First-principles data

gas-phase protolysis IrCp(CO)2 + HCOOH → Ir(HCOO)(CO)2 + CpH by CCSD(T)//ωB97X-D3(BJ) (remark: the same calculation in ωB97M-V missed its lab check on transition metals' reaction enthalpies) → ΔH$_{r}$(T = 298 K) 69.7 kJ/mol
gas-phase reaction HfCl$_{4}$ + H$_{2}$O$_{2}$ → Hf(OOH)Cl$_{3}$ + HCl by CCSD(T)//ωB97X-D3(BJ) (remark: the same calculation in ωB97M-V missed its lab check on transition metals' reaction enthalpies) → ΔH$_{r}$(T = 298 K) -6.2 kJ/mol
MoI$_{4}$ + Al(CH$_{3}$)$_{2}$Cl → MoClI$_{3}$ + Al(CH$_{3}$)$_{2}$I (gas-phase ligand exchange) by ωB97M-V//ωB97X-D3(BJ) (remark: not checked against measurements) → ΔH$_{r}$(T = 298 K) 18.1 kJ/mol, ΔG$_{rxn}$ (100 °C, 1 bar) 11.6 kJ/mol, ΔG$_{rxn}$ (200 °C, 1 bar) 9.6 kJ/mol, ΔG$_{rxn}$ (300 °C, 1 bar) 7.7 kJ/mol, ΔG$_{rxn}$ (400 °C, 1 bar) 5.7 kJ/mol
gas-phase reaction ScH3 + NH3 → ScH2(NH2) + H2 by CCSD(T)//PBE0-D3(BJ) (remark: not checked against measurements) → 298 K reaction enthalpy -124.9 kJ/mol
gas-phase reaction WO2Br2 → WOBr2 + O by RPBE//PBE0-D3(BJ) (remark: not checked against measurements; a ground state's spin is unsure) → ΔH$_{r}$(T = 298 K) 689.8 kJ/mol
the gas-phase reaction ZrCl3(OEt) → ZrCl3(OH) + C2H4 by PBE0-D3(BJ) (remark: not checked against measurements) → 298 K reaction enthalpy 87.0 kJ/mol, molar reaction entropy Δ_rS_m at 298 K and 1 bar 154 J/(mol K)
gas-phase reaction Sn(NEtMe)4 + HF → SnF(NEtMe)3 + HNEtMe by r2SCAN-D4//PBE0-D3(BJ) (remark: not checked against measurements) → 298 K reaction enthalpy -83.4 kJ/mol
gas-phase reaction SiCl3OCH(CH2N(CH3)2)(CH3) → SiCl3OC(CH2)(CH3) + HN(CH3)2 by ωB97M(2)//PBE0-D3(BJ) (remark: not checked against measurements) → ΔH$_{r}$(T = 298 K) 84.5 kJ/mol
gas-phase reaction CH3C(CH3)NCCH → CH3CNCCH + CH3 by optB88-vdW//PBE0-D3(BJ) (remark: not checked against measurements) → ΔH$_{r}$(T = 298 K) 368.7 kJ/mol
gas-phase reaction Zn(C2H5)Br → ZnBr + C2H5 by r2SCAN+rVV10//PBE0-D3(BJ) (remark: not checked against measurements) → ΔH$_{r}$(T = 298 K) 263.1 kJ/mol
gas-phase reaction Ta(NtBu)(OiPr)3 → Ta(NtBu)(OH)(OiPr)2 + propene by PBE0-D3(BJ) (remark: not checked against measurements) → 298 K reaction enthalpy 82.6 kJ/mol, molar reaction entropy Δ_rS_m at 298 K and 1 bar 201 J/(mol K)
gas-phase reaction WF6 + Si(NH2)(OSiH3)3 → W(NHSi(OSiH3)3)F5 + HF, second reactant: a molecular model of an amino group on oxide; surface modeled: silicon oxynitride by PW6B95-D3(BJ)//ωB97X-D3(BJ) (remark: not checked against measurements) → ΔH$_{r}$(T = 298 K) 28.1 kJ/mol
MoF$_{5}$ + Si$_{2}$H$_{6}$ → MoHF$_{4}$ + SiH$_{3}$SiH$_{2}$F (gas-phase ligand exchange) by PBE0-D3(BJ)//ωB97X-D3(BJ) (remark: not checked against measurements) → ΔH$_{r}$(T = 298 K) -22.3 kJ/mol
gas-phase reaction ZrCp2Cl2 → ZrCpCl2 + Cp by r2SCAN+rVV10//PBE0-D3(BJ) (remark: not checked against measurements) → ΔH$_{r}$(T = 298 K) 356.5 kJ/mol
gas-phase reaction Al(Me-amd)3 + H2O → Al(OH)(Me-amd)2 + HMe-amd, Me-amd: N,N'-dimethylacetamidinato by ωB97M(2)//PBE0-D3(BJ) (remark: not checked against measurements) → 298 K reaction enthalpy 3.8 kJ/mol
gas-phase reaction Al(C2H5)2(CH3O) → AlH(C2H5)(CH3O) + C2H4 by ωB97M-V//PBE0-D3(BJ) (remark: this method missed its lab check) → ΔH$_{r}$(T = 298 K) 120.1 kJ/mol
gas-phase reaction HfCp2Cl2 → HfCp2Cl + Cl by PBE0-D3(BJ) (remark: not checked against measurements) → ΔH$_{r}$(T = 298 K) 444.1 kJ/mol, ΔrS at 298 K, 1 bar 139 J/(mol K)
gas-phase reaction Ru(EtCp)2 + H2O → Ru(EtCp)(OH) + EtCpH by ωB97M(2)//PBE0-D3(BJ) (remark: not checked against measurements) → 298 K reaction enthalpy 295.1 kJ/mol
gas-phase oxidative addition Ru(PhEt) + CH3CH2I → Ru(C2H5)(PhEt)I, PhEt: ethylbenzene by PW6B95-D3(BJ)//ωB97X-D3(BJ) (ωB97X-V for some structures) (remark: the same calculation in ωB97M-V missed its lab check on transition metals' reaction enthalpies) → ΔH$_{r}$(T = 298 K) -303.8 kJ/mol
the gas-phase reaction VMe4 + H2O → VMe3(OH) + CH4 by ωB97M-V//PBE0-D3(BJ) (remark: not checked against measurements) → 298 K reaction enthalpy -155.8 kJ/mol, ΔG (298 K, 1 bar) -156 kJ/mol, ΔG (500 K, 1 bar) -156 kJ/mol, ΔG (700 K, 1 bar) -156 kJ/mol
gas-phase reaction SeH(OEt) → SeH(OH) + C2H4 by r2SCAN-D4//PBE0-D3(BJ) (remark: not checked against measurements) → 298 K reaction enthalpy 75.3 kJ/mol
gas-phase reaction CH3C(CH3)2CH3 → CH3C(CH2)(CH3)CH3 + H by RPBE//PBE0-D3(BJ) (remark: not checked against measurements) → ΔH$_{r}$(T = 298 K) 400.1 kJ/mol
gas-phase reaction CH3NHCN → CH3 + NHCN by r2SCAN+rVV10//PBE0-D3(BJ) → ΔH$_{r}$(T = 298 K) 277.4 kJ/mol
vapor-phase oxidative addition (OA) step Pt(CH$_{3}$)$_{2}$(CO)$_{2}$ + HCl → PtH(CH$_{3}$)$_{2}$Cl(CO)$_{2}$ by r2SCAN-D4//ωB97X-D3(BJ) (remark: the same calculation in ωB97M-V missed its lab check on transition metals' reaction enthalpies; the path may end in a higher isomer of the product) → ΔH$_{r}$(T = 298 K) 15.8 kJ/mol